compound; case; theory; remark; result
free pair of neutral boron and gallium atoms; lowest state found, impact parameter b = 0, vs. Ecm; scalar-relativistic LDA; not checked against measurements; "minimum internuclear distance at a collision energy of 1 eV 1.457 Å; minimum internuclear distance at a collision energy of 3 eV 1.375 Å; minimum internuclear distance at a collision energy of 10 eV 1.204 Å; minimum internuclear distance at a collision energy of 30 eV 0.974 Å; minimum internuclear distance at a collision energy of 100 eV 0.714 Å; minimum internuclear distance at a collision energy of 300 eV 0.520 Å"
free pair of neutral neon and tungsten atoms; lowest state found, impact parameter b = 0, vs. Ecm; scalar-relativistic ωB97M-V; not checked against measurements; "minimum internuclear distance at a collision energy of 1000 eV 0.512 Å; minimum internuclear distance at a collision energy of 3000 eV 0.3506 Å"
an isolated pair of neutral Si and As atoms; lowest electronic state found, head-on collision, by centre-of-mass energy; scalar-relativistic MP2; not checked against measurements; "minimum internuclear distance at a collision energy of 1 eV 1.638 Å; minimum internuclear distance at a collision energy of 3 eV 1.572 Å; minimum internuclear distance at a collision energy of 10 eV 1.426 Å; minimum internuclear distance at a collision energy of 30 eV 1.214 Å; minimum internuclear distance at a collision energy of 100 eV 0.930 Å; minimum internuclear distance at a collision energy of 300 eV 0.702 Å"
an isolated pair of neutral I and Ba atoms; lowest electronic state found, head-on collision, by centre-of-mass energy; scalar-relativistic PBE0; not checked against measurements; "minimum internuclear distance at a collision energy of 1000 eV 0.752 Å; minimum internuclear distance at a collision energy of 3000 eV 0.538 Å"
free pair of neutral silicon and bromine atoms; lowest state found, impact parameter b = 0, vs. Ecm; scalar-relativistic CCSD(T); not checked against measurements; "minimum internuclear distance at a collision energy of 1000 eV 0.502 Å; minimum internuclear distance at a collision energy of 3000 eV 0.3285 Å"
an isolated pair of neutral Mn and Lu atoms; lowest electronic state found, head-on collision, by centre-of-mass energy; scalar-relativistic ωB97M-V; not checked against measurements; "minimum internuclear distance at a collision energy of 1 eV 2.085 Å; minimum internuclear distance at a collision energy of 3 eV 1.807 Å; minimum internuclear distance at a collision energy of 10 eV 1.514 Å; minimum internuclear distance at a collision energy of 30 eV 1.277 Å; minimum internuclear distance at a collision energy of 100 eV 1.035 Å; minimum internuclear distance at a collision energy of 300 eV 0.831 Å"
free pair of neutral tellurium and lutetium atoms; lowest state found, impact parameter b = 0, vs. Ecm; scalar-relativistic PBE0; not checked against measurements; "minimum internuclear distance at a collision energy of 1000 eV 0.737 Å; minimum internuclear distance at a collision energy of 3000 eV 0.543 Å"
free pair of neutral scandium and palladium atoms; lowest state found, impact parameter b = 0, vs. Ecm; scalar-relativistic PBE0; not checked against measurements; "minimum internuclear distance at a collision energy of 1 eV 1.685 Å; minimum internuclear distance at a collision energy of 3 eV 1.608 Å; minimum internuclear distance at a collision energy of 10 eV 1.456 Å; minimum internuclear distance at a collision energy of 30 eV 1.266 Å; minimum internuclear distance at a collision energy of 100 eV 1.023 Å; minimum internuclear distance at a collision energy of 300 eV 0.806 Å"
free pair of neutral potassium and palladium atoms; lowest state found, impact parameter b = 0, vs. Ecm; scalar-relativistic PBE0; not checked against measurements; "minimum internuclear distance at a collision energy of 1000 eV 0.580 Å; minimum internuclear distance at a collision energy of 3000 eV 0.3952 Å"
free pair of neutral technetium and antimony atoms; lowest state found, impact parameter b = 0, vs. Ecm; scalar-relativistic ωB97M-V; not checked against measurements; "minimum internuclear distance at a collision energy of 1000 eV 0.706 Å; minimum internuclear distance at a collision energy of 3000 eV 0.507 Å"
free pair of neutral oxygen and xenon atoms; lowest state found, impact parameter b = 0, vs. Ecm; scalar-relativistic r²SCAN; not checked against measurements; "minimum internuclear distance at a collision energy of 1 eV 1.681 Å; minimum internuclear distance at a collision energy of 3 eV 1.545 Å; minimum internuclear distance at a collision energy of 10 eV 1.360 Å; minimum internuclear distance at a collision energy of 30 eV 1.168 Å; minimum internuclear distance at a collision energy of 100 eV 0.936 Å; minimum internuclear distance at a collision energy of 300 eV 0.701 Å"
free pair of neutral sodium and xenon atoms; lowest state found, impact parameter b = 0, vs. Ecm; scalar-relativistic ωB97M-V; "not checked against measurements; the basis may hold a barely bound electron too tightly"; minimum internuclear distance at a collision energy of 3000 eV 0.3499 Å
an isolated pair of neutral Tc and Au atoms; lowest electronic state found, head-on collision, by centre-of-mass energy; scalar-relativistic ωB97M-V; not checked against measurements; "minimum internuclear distance at a collision energy of 1 eV 2.023 Å; minimum internuclear distance at a collision energy of 3 eV 1.917 Å; minimum internuclear distance at a collision energy of 10 eV 1.715 Å; minimum internuclear distance at a collision energy of 30 eV 1.476 Å; minimum internuclear distance at a collision energy of 100 eV 1.204 Å; minimum internuclear distance at a collision energy of 300 eV 0.970 Å"
free pair of neutral strontium and molybdenum atoms; lowest state found, impact parameter b = 0, vs. Ecm; scalar-relativistic PBE0; not checked against measurements; "minimum internuclear distance at a collision energy of 1 eV 2.327 Å; minimum internuclear distance at a collision energy of 3 eV 1.984 Å; minimum internuclear distance at a collision energy of 10 eV 1.678 Å; minimum internuclear distance at a collision energy of 30 eV 1.435 Å; minimum internuclear distance at a collision energy of 100 eV 1.155 Å; minimum internuclear distance at a collision energy of 300 eV 0.908 Å"
an isolated pair of neutral Li and Pt atoms; lowest electronic state found, head-on collision, by centre-of-mass energy; scalar-relativistic PBE0; not checked against measurements; "minimum internuclear distance at a collision energy of 300 eV 0.539 Å; minimum internuclear distance at a collision energy of 1000 eV 0.3553 Å; minimum internuclear distance at a collision energy of 3000 eV 0.2226 Å"
free pair of neutral vanadium and rhenium atoms; lowest state found, impact parameter b = 0, vs. Ecm; scalar-relativistic LDA; "not checked against measurements; lacks spin-orbit coupling, which matters here"; "minimum internuclear distance at a collision energy of 1 eV 1.457 Å; minimum internuclear distance at a collision energy of 3 eV 1.426 Å; minimum internuclear distance at a collision energy of 10 eV 1.348 Å; minimum internuclear distance at a collision energy of 30 eV 1.222 Å; minimum internuclear distance at a collision energy of 100 eV 1.030 Å"